At the RPBE//r2SCAN+rVV10 level, an inhibitor layer of butanal (bound by butanal → C4H7O* + ½ H2) on bare W(110) (1.48 nm² cell) (remark: r2SCAN+rVV10 missed its lab check on layers' densities and losses) shows a saturation coverage, until sites run out or further molecules gain over 2.0 eV less than the first of 4.0 molecules per nm².

At the harmonic transition-state theory on RPBE//rev-vdW-DF2 level, the elementary step SiBr₄* + * → SiBr₃* + Br* on C54-TiSi₂(111) with Si termination shows a log10(k_rev/s⁻¹) at 300 °C, per site at unit coverages of 1.7 and a log10 of the reactive sticking probability at 300 °C of -11.9.

According to rev-vdW-DF2, SiH2I adsorbed on Si-terminated tetragonal WSi2(112) (remark: some starts fell apart, so it may be short-lived) has a shortest Si-Si bond length at the adsorbate/surface interface of 2.35 Å, an intra-adsorbate Si–H bond length of 1.50 Å and an intra-adsorbate Si–I bond length of 2.49 Å.

At the scalar-relativistic r2SCAN level, an isolated pair of neutral Mn and Bi atoms (lowest electronic state found, positive if the Bi end is positive) shows a net electric dipole at a pair distance of 2.4 Å of -3.11 D.

According to binary-encounter-Bethe (BEB) theory on Hartree-Fock orbitals with an ωB97M-V threshold, gaseous Zr(NEt2)4 (name: tetrakis(diethylamido)zirconium) (remark: not checked against measurements; Hartree-Fock's electronic state may differ from DFT's) has a peak value of the total electron ionisation cross-section Q_ion of 55.7 Å² and a position of the maximum in the electron ionisation cross-section of 76 eV.

According to GGA-PBEsol, ZB Al₀.₈₃Sc₀.₁₇N containing 2.08% gadolinium (cation basis) (stress-free, Al₃₉Sc₈GdN₄₈ SQS supercell, one configuration) (remark: not checked against measurements) has an energy above the wurtzite phase of 70.9 meV per formula unit.

At the HSE06 on r2SCAN geometries level, an O atom (neighbours Ga at 1.84 Å (which has 4 O), Zn at 1.95 Å (4 O), Zn at 1.95 Å (4 O), Zn at 2.41 Å (4 O); 2.58 Å from the defect) at an O vacancy holding one H (charge +1; as H on metal; the missing O was bonded to 1 In and 2 Zn; nearest metals Zn at 1.8 Å, Zn at 1.9 Å, In at 2.8 Å, Zn at 2.8 Å and Zn at 3.3 Å) in amorphous In-Ga-Zn oxide (In:Ga:Zn = 1:1:2) (remark: such values missed their lab check; a learned potential made the glass) shows a ¹⁷O quadrupolar coupling constant C_Q of 3.63 MHz and an asymmetry parameter of the nuclear quadrupole interaction of 0.58.

According to r2SCAN-D4//PBE0-D3(BJ), the gas-phase reaction SiI3OCH3 → SiI2OCH3 + I has a reaction enthalpy at 298 K of 275.1 kJ mol⁻¹.

At the r2SCAN meta-GGA level, a Ga atom (bonded to 4 O; 3.13 Å from the defect) at an O vacancy (charge 0; the missing O was bonded to 1 In and 2 Ga; nearest metals Ga at 1.3 Å, Ga at 1.7 Å, In at 2.5 Å, Ga at 3.1 Å and Ga at 3.4 Å) in a-In–Ga–Zn–O with cation ratio In:Ga:Zn = 1:4:1 (remark: such values missed their lab check; a learned potential made the glass) shows a ⁷¹Ga quadrupolar coupling constant C_Q of -14.3 MHz and an asymmetry parameter of the nuclear quadrupole interaction of 0.13.

According to r2SCAN on r2SCAN+rVV10 geometries, the reaction B-N + H2O → B-OH + H-N of one molecule with one B-N bond in amorphous SiBCN with 8% H (modelled as Si28B24N54C8H10) (at one 1.43 Å bond picked as typical, with the attacked B bonded to 3 N, and the leaving N to 3 B at angles of 111° and 123° to the bond) (remark: not checked against measurements; the glass is a bond-switching model; this glass's gap and easiest reactions may be those of defects) has an energy of the pre-reaction complex relative to the gas-phase molecule and the bare glass of -0.49 eV.

According to r2SCAN ΔSCF on r2SCAN+rVV10 geometries, a Cl atom (bonded to Mo; accepting an H bond from O) of intact adsorbed MoO2Cl2 on amorphous HfO2 with 6.7 OH per nm² (coverage 0.84 per nm²) (remark: its lab check passed, but had no case like this; one small patch, and a learned potential made the glass) has a binding energy E_b of the chlorine 2p3/2 level with respect to the vacuum level of the surface without adsorbates (calibrated to one measured line) of 203.14 eV.

According to scalar-relativistic ωB97M-V, an isolated pair of neutral Ti and Pb atoms (lowest electronic state found, spin-unrestricted) (remark: unlike r2SCAN's) has a difference between the numbers of majority- and minority-spin electrons at 2 Å of 2.

According to HSE06 (partly with r2SCAN force constants) + T-matrix and Boltzmann transport, Au on C's site in C (space group Fd-3m) (charge -1, 2 unpaired electrons, no free-carrier scattering, 1e20 defects/cm³) (remark: the same calculation in r2SCAN missed its lab check on dopants that give free carriers; leaves out scattering by the defect's spin or reorientation; rough, as its spin state depends on the k-points) has a loss of lattice thermal conductivity (LTC) at room temperature of 88 % and a Δ(1/κ) at room temperature of 2.9 m K/kW.

At the r2SCAN ΔSCF on HSE06 geometries level, a Si atom (bonded to 3 C at 1.89 to 1.90 Å and 1 Si at 2.45 Å; 1.5 Å from the defect's centre; 0.7 Å into the 4H-SiC from the interface at the Si face (0001) of 4H-SiC) at an O vacancy (charge 0; 0.9 Å into the amorphous SiO2 from the interface at the Si face (0001) of 4H-SiC) in a stack of N-incorporated SiO₂ on the polar surfaces of 4H-SiC (remark: atoms' shifts narrowly missed their lab check; one small model of the interface; the frozen core made Si's shifts 12% too large in test molecules) shows a defect-induced shift in the Si 2p binding energy of the same atom of -0.64 eV.

According to r2SCAN meta-GGA, Cd-doped monoclinic ZrO₂ (P21/c) with Cd on 3.12% of cation sites and charge-compensating vacancies on 1.56% of O sites (stress-free, Zr₃₁CdO₆₃ SQS supercell, one configuration) (remark: not checked against measurements) has a direction-averaged optical permittivity of 4.82.

According to scalar-relativistic CCSD(T), an isolated system of one neutral oxygen atom and one neutral ruthenium atom (lowest-energy state found, with respect to the isolated atoms) (remark: not checked against measurements) has a V(r = 1.3 Å) of 0.885 eV, a V(r = 1.4 Å) of -2.075 eV and a V(r = 1.5 Å) of -3.614 eV.

At the PBEsol on rescaled r2SCAN geometries (VASP) level, Si on Al's site at the intrinsic stacking fault on (111) in AlP (space group F-43m) (charge +1) (remark: not checked against measurements; uncertain by about 0.005 eV from the potential step across the fault) shows a dopant segregation energy at the site closest to the fault plane, taken from the side of the polar fault with the lower dopant energy, negative values meaning segregation is favored of 0.054 eV and a dopant segregation energy at the most favorable site near the fault, taken from the side of the polar fault with the lower dopant energy, negative values meaning segregation is favored of 0.011 eV.

At the harmonic transition-state theory on RPBE//rev-vdW-DF2 level, the reaction MoCp(CO)2(NO)* + O* → MoCp(CO)(NO)* + CO2* on Mo(111) (remark: a much lower path may exist; only an estimate, as no saddle converged) shows a log10 of the forward reaction rate per site in s⁻¹ at unit coverages and 200 °C of -16.0, a log10 of the forward reaction rate per site in s⁻¹ at unit coverages and 300 °C of -11.0, a log10 of the forward reaction rate per site in s⁻¹ at unit coverages and 400 °C of -7.5 and a log10(k_rev/s⁻¹) at 300 °C, per site at unit coverages of -13.6.

At the RPBE//rev-vdW-DF2 level, Ta(HBr)NBr₂* decomposition to TaNBr₂* and HBr* over the N-terminated (10-11) facet of epsilon-TaN (remark: this method puts whole depositions too far uphill) shows a surface reaction energy ΔE, each adsorbate in its own cell of -0.67 eV.

According to PBEsol (partly with r2SCAN force constants) + T-matrix and Boltzmann transport, the point defect Rh_{Mg} in magnesium oxide (net charge +1 per defect, number density 1 x 10^20/cm^3, scattering by free charge carriers excluded) (remark: the same calculation in r2SCAN missed its lab check on dopants that give free carriers; the defect's scattering is probably a little low) has a 200 K lattice thermal conductivity of 60.0 W/(m K), a 400 K lattice thermal conductivity of 31.9 W/(m K) and a 600 K lattice thermal conductivity of 21.0 W/(m K).

According to HSE06 at r2SCAN's lattice, Pt on Si's site next to interstitial C in diamond cubic Si (space group Fd-3m) (charge +1, Cs symmetry) has a ⟨d(C–Si)⟩ (defect C, 3 neighbors, 64-site cell, 1 k-point) of 1.821 Å.

According to HSE06 ΔSCF, a Si atom (bonded to 3 Si at 2.36 to 2.42 Å; 0.0 Å from the defect's centre; 0.9 Å into the Si from the interface) at a Si dangling bond (backed by three Si, a centre of the Pb family) (charge -1; 0.9 Å into the Si from the interface) in a stack of model structure 2 for the SiO₂-on-Si(110) system (remark: atoms' shifts narrowly missed their lab check; one small model of the interface; the frozen core made Si's shifts 12% too large in test molecules) has a defect-induced shift in the Si 2p binding energy of the same atom of -1.56 eV.

At the rev-vdW-DF2//r2SCAN+rVV10 level, (cyclopentadienyl)tris(dimethylamido)hafnium adsorbed on a full inhibitor layer of butyl(dimethylamino)dimethylsilane (bound by SiMe2(nBu)(NMe2) + H* → SiC6H15* + C2H7N; 2.1 per nm²), less one molecule per cell, on a-SiO₂ with a surface OH coverage of 4.1 per nm² (cell footprint 1.45 nm²) (remark: not checked against measurements; one patch of a glass that a learned potential made; the slab has a lower form) shows a molecular ΔE_ads (negative for binding) of -0.95 eV.

At the r2SCAN + Boltzmann transport with a constant mean free path level, C14 Laves phase KPb₂ (r²SCAN geometry) (remark: this method missed its lab check; the bands' parts of the mean Hall coefficient nearly cancel, so unequal scattering could change even its sign) shows an ordinary low-field Hall coefficient R_H for B ∥ a at 295 K (negative for electrons) of -2.30 ×10⁻¹⁰ m³/C, a low-field ordinary R_H (295 K, H ∥ c) of 0.800 ×10⁻¹⁰ m³/C and a low-field ordinary Hall constant at 295 K, averaged over field directions (positive if hole-like) of -1.26 ×10⁻¹⁰ m³/C.